| Crystal | Symmetry | Case | lab value | Functional | Remark | Calculated electronic band gap [eV] |
|---|---|---|---|---|---|---|
| SnCoGe | #216 | (110) surface plane, 10.4 Å thick film | - | HSEsol | - | 0.0 |
| Ni6GeTe2 | #107 | (100) surface plane, 3.7 Å thick film | - | HSE06 hybrid DFT | - | 0.0 |
| Zn2Si2As3P | C2 | - | - | GW (G0W0@HSE06) | - | 1.9 |
| HfTiMoNi | - | (110) film, about 9 Å thick, with Pt for the outermost Ni | - | mTASK | - | 0.0 |
| Cu5Si | P-62m | (10-10) surface, 3.8 Å film | - | HSE12s | - | 0.0 |
| BiSeBr | #186 | atomically thin sheet, 4-layer-thick film | bulk BiSeBr (Pnma): optical gap = 1.54 eV (light polarised E perpendicular to c) | rev-vdW-DF2 | doubtful: two programs disagree under rev-vdW-DF2 | 0.5 |
| SrYCuS3 | #11 | (010) surface plane, 3.9 Å thick film | - | HISS | - | 3.4 |
| VGe2O6 | C2/c | (001) surface, 5.2 Å film | - | HSE06 hybrid DFT | - | 0.9 |
| ZnInSiN3 | #9 | - | - | PBEsol+D3 | - | 1.6 |
| CaMgP2Se6 | #146 | atomically thin sheet, 4-layer-thick film | - | r2SCAN+D3(BJ) | - | 2.5 |
| ordered CsMg0.5Zn0.5TlF4 | #38 | - | - | GAM | - | 4.3 |
| Pt7Ag5 | P2/m | (100) surface, 11.9 Å film | - | HSE12s | - | 0.0 |